DFT results

TiSiSe in P4/nmm, gap: HSE06, wavelength: 365, period: 100, width: 30, height: 150 | an index that was given by hand (remark: with an index that was given by hand) | wire grid's extinction ratio at 365 nm 51.7 dB | wire grid's transmittance at 365 nm 58 % | film's refractive index n at 365 nm 4.01 | film's extinction coefficient k at 365 nm 2.25
Sr2AuSi3 in P6/mmm, gap: HSE06, wavelength: 365, period: 100, width: 30, height: 150 | Meep, on r2SCAN | wire grid's extinction ratio at 365 nm 30.0 dB | wire grid's transmittance at 365 nm 65 %
triclinic AgRh2Ir3Sb4Te2Se6 in P-1 | Meep, on r2SCAN+rVV10 | wire grid's extinction ratio at 365 nm 41.7 dB | wire grid's transmittance at 365 nm 62 %